Relaxed structures from a DFT study of Li on Zn's site at the perfect screw dislocation in ZnS (F-43m)

They can include metastable forms and reference structures, such as a clean host or a free molecule. Learned potentials proposed many of the starting structures, and made any amorphous part.

The defect in the dipole's cell (LiS288Zn287, charge -1), relaxed in r2SCAN:
576
Lattice="20.1315 -18.6379 1.9058 19.5898 18.6379 -1.9058 0 0 15.2456" pbc="T T T"
Zn 13.947 9.658 -0.685
Zn 27.185 9.739 -0.747
Zn 24.979 6.632 -0.642
S 24.978 8.969 -0.6
S 13.949 11.978 -0.637
S 22.777 5.847 -0.529
Zn 18.36 6.573 -0.523
S 18.362 8.905 -0.538
Zn 20.557 9.703 -0.509
S 20.55 12.035 -0.399
Zn 16.133 12.776 -0.442
Zn 22.742 12.832 -0.434
S 16.101 15.094 -0.198
S 22.7 15.162 -0.21
Zn 18.274 15.903 -0.14
S 1.885 -0.384 0.161
Zn 37.164 0.347 0.242
Zn 4.061 0.427 0.214
Zn 25.159 -2.665 0.273
S 34.991 -0.458 0.321
Zn 11.923 -2.745 0.399
S 8.472 -0.349 0.408
S 4.033 2.751 0.442
S 29.65 -3.413 0.537
Li 30.453 0.309 0.604
Zn 6.221 3.539 0.617
Zn 32.674 3.436 0.653
S 6.225 5.866 0.666
Zn 29.653 -5.737 0.77
S 32.717 5.792 0.787
S 30.509 2.696 0.873
Zn 8.433 6.617 0.885
Zn 10.632 9.732 0.944
Zn 28.297 6.609 1.028
Zn 9.795 -5.765 1.126
S 10.656 2.681 1.066
S 12.851 5.783 1.122
S 28.287 8.953 1.133
Zn 10.638 0.354 1.159
S 26.083 5.867 1.25
S 15.057 8.881 1.234
S 7.591 -6.557 1.306
Zn 12.866 3.447 1.271
Zn 26.092 3.529 1.313
Zn 15.056 6.553 1.283
Zn 23.868 9.733 1.322
S 9.81 -3.431 1.36
S 17.286 2.68 1.449
S 19.472 5.811 1.389
Zn 21.67 6.607 1.378
S 21.67 8.942 1.389
Zn 17.252 9.672 1.365
S 23.862 12.068 1.45
Zn 31.759 -2.654 1.489
S 23.89 2.747 1.478
Zn 19.481 3.479 1.5
S 17.248 11.999 1.459
Zn 19.435 12.801 1.52
Zn 5.293 -2.665 1.632
S 15.13 -0.459 1.571
S 28.284 -0.333 1.619
S 21.735 -0.386 1.75
Zn 17.318 0.35 1.662
Zn 23.925 0.419 1.707
S 19.397 15.127 1.742
Zn 21.577 15.935 1.726
S 19.661 -3.512 2.061
Zn 15.258 -2.765 2.075
Zn 21.849 -2.704 2.081
S 5.172 -0.358 2.101
S 38.308 -0.418 2.113
Zn 0.764 0.39 2.088
S 26.26 -3.466 2.229
Zn 19.743 -15.16 2.318
S 17.517 -6.637 2.347
Zn 19.708 -5.838 2.288
S 13.085 -3.558 2.311
Zn 28.412 -2.568 2.268
Zn 33.781 0.301 2.278
Zn 7.34 0.45 2.316
S 17.557 -15.958 2.366
S 19.743 -12.827 2.427
Zn 21.936 -12.031 2.44
S 21.938 -9.699 2.424
Zn 17.523 -8.968 2.447
S 24.125 -6.577 2.359
Zn 15.322 -12.087 2.533
Zn 24.136 -8.906 2.491
Zn 26.329 -5.789 2.471
S 31.632 -0.487 2.458
S 33.831 2.655 2.51
S 7.336 2.768 2.534
S 15.328 -9.75 2.579
Zn 13.106 -5.875 2.553
S 28.561 -9.689 2.68
S 30.76 -6.577 2.722
Zn 31.599 6.574 2.715
Zn 29.416 3.477 2.77
S 9.541 5.817 2.821
Zn 10.902 -8.922 2.864
Zn 9.539 3.484 2.926
S 29.393 5.83 2.911
S 11.739 8.918 2.881
S 10.902 -6.583 2.986
Zn 11.746 6.586 2.999
Zn 13.946 9.665 3.122
Zn 27.185 9.741 3.065
Zn 32.964 -5.854 3.152
Zn 6.473 -5.787 3.244
S 11.809 -0.52 3.216
S 13.971 2.651 3.209
S 27.191 2.782 3.215
S 16.164 5.777 3.205
Zn 24.979 6.634 3.168
S 24.978 8.971 3.212
S 13.947 11.988 3.165
Zn 16.17 3.444 3.333
S 22.777 5.848 3.283
Zn 18.362 6.573 3.287
S 18.363 8.905 3.273
Zn 20.558 9.702 3.301
S 32.942 -3.55 3.378
Zn 8.594 -2.621 3.42
Zn 13.986 0.31 3.428
Zn 27.16 0.449 3.449
S 20.59 2.716 3.42
Zn 22.786 3.514 3.378
S 20.552 12.034 3.412
Zn 16.134 12.775 3.365
Zn 22.744 12.832 3.377
S 6.425 -3.448 3.489
Zn 35.104 -2.754 3.628
S 18.439 -0.419 3.599
Zn 20.627 0.387 3.634
S 16.104 15.096 3.605
S 22.702 15.162 3.601
S 24.99 -0.361 3.652
Zn 18.278 15.903 3.668
Zn 18.551 -2.738 3.945
S 16.37 -3.545 4
S 22.957 -3.481 4.02
S 1.886 -0.384 3.969
Zn 4.062 0.426 4.024
Zn 37.169 0.351 4.047
Zn 25.147 -2.666 4.085
S 34.993 -0.451 4.122
S 20.864 -15.92 4.211
S 20.817 -6.606 4.207
Zn 16.407 -5.869 4.249
Zn 23.012 -5.807 4.243
Zn 11.923 -2.745 4.211
S 8.473 -0.349 4.218
Zn 16.425 -15.198 4.292
Zn 23.051 -15.12 4.257
S 23.05 -12.79 4.348
Zn 18.627 -12.067 4.34
Zn 20.827 -8.937 4.323
S 29.659 -3.423 4.342
S 4.033 2.75 4.254
S 16.436 -12.858 4.421
S 18.633 -9.733 4.35
S 25.251 -9.67 4.414
S 14.217 -6.651 4.448
S 27.452 -6.56 4.408
Zn 30.521 0.326 4.447
Zn 32.709 3.433 4.44
Zn 6.221 3.539 4.429
Zn 25.247 -12 4.463
Zn 14.215 -8.982 4.498
S 6.226 5.866 4.477
Zn 27.457 -8.892 4.559
Zn 29.655 -5.743 4.581
S 32.707 5.781 4.596
S 12.009 -9.719 4.74
S 30.507 2.672 4.653
Zn 8.434 6.616 4.697
Zn 28.292 6.614 4.837
Zn 10.633 9.727 4.756
Zn 9.795 -5.765 4.938
S 10.657 2.681 4.877
S 12.851 5.783 4.933
S 28.287 8.955 4.947
Zn 10.639 0.354 4.97
S 15.057 8.883 5.04
S 7.591 -6.556 5.119
Zn 12.866 3.447 5.082
Zn 26.083 3.542 5.117
S 26.079 5.875 5.066
Zn 15.056 6.554 5.092
Zn 23.867 9.734 5.134
S 9.81 -3.43 5.172
S 19.472 5.812 5.201
Zn 21.669 6.609 5.19
S 21.669 8.943 5.201
Zn 17.252 9.672 5.174
Zn 31.776 -2.719 5.274
S 28.337 -0.332 5.348
S 17.285 2.68 5.262
S 23.886 2.754 5.294
Zn 19.48 3.48 5.312
S 17.249 12 5.266
S 23.861 12.069 5.263
Zn 19.437 12.801 5.329
Zn 5.295 -2.665 5.443
S 15.13 -0.459 5.384
Zn 17.317 0.35 5.475
Zn 23.908 0.428 5.535
S 19.401 15.127 5.55
Zn 21.581 15.935 5.536
S 21.727 -0.385 5.57
S 19.659 -3.513 5.874
Zn 15.258 -2.764 5.887
Zn 21.846 -2.705 5.896
S 5.174 -0.358 5.911
S 38.31 -0.417 5.919
Zn 0.768 0.39 5.897
S 26.279 -3.448 6.037
Zn 19.745 -15.158 6.129
Zn 19.706 -5.84 6.1
S 13.085 -3.558 6.123
Zn 28.45 -2.596 6.09
Zn 33.837 0.305 6.073
Zn 7.342 0.45 6.127
S 17.558 -15.955 6.176
S 19.745 -12.825 6.239
S 21.941 -9.696 6.236
S 17.515 -6.639 6.159
S 24.132 -6.57 6.17
Zn 15.318 -12.092 6.341
Zn 21.937 -12.028 6.251
Zn 17.52 -8.971 6.258
Zn 24.139 -8.901 6.302
Zn 26.336 -5.78 6.28
S 31.659 -0.506 6.272
S 33.827 2.652 6.318
S 7.337 2.768 6.346
S 15.325 -9.755 6.39
Zn 13.106 -5.875 6.365
S 28.561 -9.69 6.492
S 30.763 -6.582 6.534
Zn 31.602 6.573 6.528
Zn 29.402 3.469 6.594
S 9.541 5.816 6.633
Zn 10.902 -8.922 6.675
Zn 9.54 3.483 6.738
S 29.397 5.814 6.712
S 11.739 8.915 6.693
S 10.903 -6.583 6.799
Zn 11.746 6.583 6.811
Zn 13.947 9.66 6.931
Zn 27.183 9.742 6.878
Zn 32.966 -5.861 6.962
S 11.808 -0.52 7.027
S 13.97 2.652 7.021
S 27.191 2.772 7.015
S 16.163 5.779 7.016
Zn 24.975 6.638 6.983
S 24.976 8.973 7.026
S 13.951 11.982 6.971
Zn 6.473 -5.787 7.056
Zn 16.168 3.446 7.145
S 22.775 5.851 7.097
Zn 18.36 6.575 7.098
S 18.361 8.907 7.085
Zn 20.556 9.704 7.113
S 32.947 -3.55 7.183
Zn 8.593 -2.621 7.232
Zn 13.985 0.311 7.239
Zn 27.212 0.449 7.244
S 20.589 2.718 7.234
Zn 22.782 3.519 7.193
S 20.549 12.036 7.225
Zn 16.138 12.772 7.176
Zn 22.741 12.833 7.19
S 6.424 -3.448 7.302
Zn 35.116 -2.761 7.434
S 18.438 -0.419 7.414
S 25.031 -0.355 7.449
S 16.112 15.092 7.411
S 22.699 15.163 7.415
Zn 20.624 0.389 7.453
Zn 18.286 15.903 7.477
S 16.369 -3.545 7.812
S 22.968 -3.476 7.83
Zn 18.55 -2.738 7.758
S 1.891 -0.383 7.777
Zn 4.066 0.427 7.834
Zn 25.159 -2.663 7.897
S 35.002 -0.457 7.926
Zn 37.18 0.352 7.854
S 20.865 -15.92 8.022
S 20.82 -6.604 8.018
Zn 11.923 -2.745 8.022
S 8.472 -0.349 8.031
Zn 16.43 -15.197 8.102
Zn 23.052 -15.119 8.069
Zn 20.827 -8.935 8.134
Zn 16.407 -5.87 8.061
Zn 23.015 -5.803 8.054
S 4.034 2.751 8.065
S 16.433 -12.858 8.232
S 23.051 -12.789 8.16
Zn 18.627 -12.067 8.151
S 18.633 -9.732 8.161
S 25.251 -9.669 8.225
S 27.454 -6.558 8.219
S 29.667 -3.427 8.156
Zn 6.222 3.539 8.24
Zn 25.247 -11.999 8.274
Zn 14.215 -8.984 8.309
S 14.217 -6.654 8.259
Zn 30.507 0.349 8.322
Zn 32.721 3.438 8.258
S 6.225 5.866 8.288
Zn 27.457 -8.891 8.37
Zn 29.659 -5.753 8.394
S 32.709 5.782 8.408
S 30.511 2.681 8.466
Zn 8.433 6.615 8.508
S 12.008 -9.723 8.551
Zn 28.294 6.606 8.646
Zn 10.633 9.722 8.568
Zn 9.795 -5.765 8.75
S 10.656 2.681 8.689
S 12.851 5.783 8.745
Zn 10.638 0.354 8.781
S 28.287 8.947 8.755
S 7.591 -6.556 8.931
Zn 12.866 3.447 8.894
Zn 26.086 3.534 8.932
S 26.082 5.867 8.874
Zn 15.055 6.555 8.905
S 15.054 8.885 8.854
Zn 23.865 9.735 8.947
S 9.809 -3.431 8.984
S 19.469 5.814 9.013
Zn 21.666 6.611 9.003
S 21.667 8.944 9.013
Zn 17.25 9.673 8.988
Zn 31.789 -2.728 9.09
S 17.284 2.681 9.073
S 23.89 2.75 9.102
Zn 19.478 3.482 9.125
S 17.244 12.002 9.083
S 23.86 12.07 9.075
Zn 19.433 12.802 9.143
S 15.128 -0.459 9.195
S 28.342 -0.346 9.156
Zn 5.292 -2.665 9.255
Zn 17.315 0.351 9.287
Zn 23.933 0.424 9.339
S 21.745 -0.383 9.377
S 19.393 15.128 9.368
Zn 21.574 15.936 9.35
S 19.664 -3.511 9.685
Zn 15.257 -2.765 9.699
Zn 21.852 -2.703 9.707
S 5.172 -0.358 9.724
S 38.324 -0.417 9.721
Zn 0.778 0.392 9.705
S 26.287 -3.447 9.849
Zn 19.746 -15.157 9.941
Zn 19.708 -5.838 9.911
S 13.085 -3.559 9.934
Zn 28.471 -2.623 9.928
Zn 33.853 0.305 9.882
Zn 7.34 0.45 9.939
S 17.557 -15.955 9.986
S 19.743 -12.824 10.05
S 21.941 -9.695 10.047
S 17.517 -6.638 9.97
S 24.133 -6.569 9.981
Zn 21.937 -12.027 10.062
Zn 17.521 -8.97 10.069
Zn 24.139 -8.9 10.114
Zn 26.337 -5.78 10.093
S 31.687 -0.524 10.063
S 33.83 2.65 10.132
Zn 15.321 -12.09 10.155
S 15.325 -9.754 10.202
Zn 13.105 -5.876 10.176
S 7.336 2.768 10.157
S 28.56 -9.691 10.303
S 30.764 -6.587 10.346
Zn 31.605 6.572 10.345
Zn 29.404 3.471 10.428
S 9.541 5.816 10.444
Zn 10.902 -8.925 10.487
Zn 9.539 3.482 10.55
S 29.398 5.815 10.523
S 11.738 8.916 10.507
S 10.902 -6.585 10.609
Zn 11.746 6.584 10.623
Zn 13.946 9.662 10.748
Zn 27.183 9.74 10.686
Zn 32.971 -5.882 10.774
S 11.807 -0.52 10.839
S 13.969 2.652 10.832
S 27.196 2.765 10.827
S 16.162 5.779 10.828
Zn 24.976 6.633 10.794
S 24.977 8.969 10.835
S 13.943 11.984 10.796
Zn 6.471 -5.786 10.867
S 22.775 5.849 10.905
Zn 18.359 6.575 10.911
S 18.36 8.907 10.897
Zn 20.555 9.704 10.926
S 32.969 -3.575 10.978
Zn 8.592 -2.621 11.043
S 20.59 2.717 11.042
Zn 16.168 3.446 10.957
Zn 22.785 3.516 11.003
S 20.548 12.036 11.036
Zn 16.131 12.776 10.993
Zn 22.74 12.833 11.002
S 6.423 -3.447 11.113
Zn 13.983 0.31 11.051
Zn 27.229 0.443 11.076
Zn 35.132 -2.763 11.243
S 18.442 -0.418 11.222
S 16.096 15.095 11.239
S 22.698 15.163 11.226
S 25.044 -0.357 11.26
Zn 20.63 0.389 11.258
Zn 18.271 15.904 11.296
S 16.37 -3.545 11.623
S 22.972 -3.475 11.641
Zn 18.551 -2.737 11.568
S 1.885 -0.383 11.594
Zn 4.061 0.426 11.647
Zn 25.166 -2.665 11.712
S 35.041 -0.459 11.713
Zn 37.206 0.356 11.658
S 20.866 -15.918 11.833
S 20.821 -6.603 11.829
Zn 11.922 -2.745 11.833
S 8.471 -0.35 11.842
Zn 16.433 -15.197 11.917
Zn 23.053 -15.118 11.88
Zn 20.828 -8.934 11.945
Zn 16.407 -5.87 11.872
Zn 23.017 -5.802 11.866
S 4.033 2.751 11.876
S 16.433 -12.858 12.044
S 23.051 -12.788 11.97
Zn 18.627 -12.066 11.963
S 18.633 -9.732 11.973
S 25.251 -9.669 12.036
S 27.451 -6.56 12.03
S 29.675 -3.432 11.961
Zn 25.247 -11.999 12.086
Zn 14.215 -8.984 12.121
S 14.217 -6.653 12.07
Zn 32.723 3.431 12.084
Zn 6.221 3.539 12.051
S 6.225 5.865 12.099
Zn 27.456 -8.892 12.181
Zn 29.656 -5.752 12.203
Zn 30.531 0.356 12.181
S 32.709 5.779 12.223
S 30.514 2.684 12.29
Zn 8.433 6.615 12.32
S 12.008 -9.724 12.362
Zn 10.63 9.728 12.381
S 10.656 2.681 12.501
Zn 28.291 6.61 12.458
Zn 9.794 -5.766 12.56
Zn 10.637 0.354 12.593
S 12.85 5.782 12.557
S 28.286 8.952 12.564
S 7.591 -6.557 12.74
Zn 12.866 3.447 12.705
S 26.082 5.862 12.683
Zn 15.055 6.553 12.717
S 15.055 8.882 12.667
S 9.809 -3.431 12.794
Zn 26.092 3.526 12.752
S 19.471 5.812 12.823
Zn 21.668 6.609 12.814
S 21.668 8.943 12.824
Zn 17.25 9.673 12.8
Zn 23.867 9.734 12.757
Zn 31.847 -2.742 12.873
S 17.285 2.681 12.884
S 23.891 2.748 12.91
Zn 19.48 3.48 12.935
S 17.245 12.001 12.894
S 23.861 12.069 12.885
S 15.13 -0.459 13.006
S 28.358 -0.333 12.994
Zn 19.433 12.802 12.955
Zn 5.292 -2.665 13.067
Zn 17.317 0.351 13.096
Zn 23.933 0.422 13.146
S 21.743 -0.384 13.184
S 19.394 15.128 13.178
Zn 21.574 15.935 13.162
S 19.663 -3.511 13.495
Zn 15.257 -2.764 13.509
Zn 21.851 -2.703 13.516
S 5.171 -0.358 13.536
S 38.309 -0.416 13.548
Zn 0.766 0.39 13.524
Zn 19.708 -5.838 13.722
S 13.085 -3.558 13.745
S 26.296 -3.443 13.661
Zn 28.485 -2.611 13.733
Zn 33.886 0.292 13.666
S 17.561 -15.953 13.8
Zn 19.748 -15.155 13.753
S 17.517 -6.638 13.781
S 24.134 -6.568 13.793
S 31.78 -0.605 13.783
Zn 7.34 0.45 13.751
S 19.745 -12.823 13.861
Zn 21.938 -12.026 13.874
S 21.942 -9.694 13.858
Zn 17.521 -8.97 13.881
Zn 24.14 -8.899 13.925
Zn 26.339 -5.775 13.905
Zn 15.32 -12.091 13.969
S 15.325 -9.754 14.013
Zn 13.106 -5.875 13.987
S 33.83 2.641 13.952
S 7.336 2.768 13.969
S 28.56 -9.691 14.114
S 30.758 -6.582 14.16
Zn 31.602 6.574 14.16
Zn 10.902 -8.923 14.299
Zn 29.417 3.482 14.289
S 9.541 5.816 14.255
S 29.394 5.831 14.332
S 11.738 8.916 14.317
S 10.902 -6.584 14.42
Zn 9.539 3.483 14.361
Zn 11.745 6.585 14.434
Zn 32.962 -5.868 14.602
S 13.97 2.651 14.644
S 27.194 2.759 14.643
S 16.163 5.778 14.639
Zn 6.472 -5.787 14.678
S 11.808 -0.52 14.65
S 32.935 -3.571 14.844
Zn 16.169 3.445 14.768
Zn 22.787 3.513 14.814
S 6.423 -3.448 14.924
Zn 8.592 -2.621 14.854
Zn 13.985 0.31 14.862
Zn 27.231 0.432 14.938
S 20.591 2.716 14.853
S 18.441 -0.419 15.032
Zn 35.092 -2.761 15.073
S 25.029 -0.36 15.067
Zn 20.629 0.387 15.066
S 16.37 -3.544 15.433
S 22.966 -3.478 15.45
Zn 18.551 -2.737 15.379
S 20.865 -15.92 15.645
S 20.819 -6.605 15.64
Zn 16.422 -15.2 15.732
Zn 23.051 -15.12 15.692
Zn 16.408 -5.869 15.683
Zn 23.014 -5.805 15.677
S 23.051 -12.79 15.782
Zn 18.627 -12.068 15.775
S 18.633 -9.732 15.784
S 25.251 -9.67 15.847
Zn 20.827 -8.936 15.757
S 27.452 -6.558 15.842
S 16.435 -12.859 15.856
Zn 25.247 -12 15.897
Zn 14.215 -8.982 15.933
S 14.217 -6.651 15.881
Zn 27.457 -8.89 15.992
S 12.009 -9.719 16.173
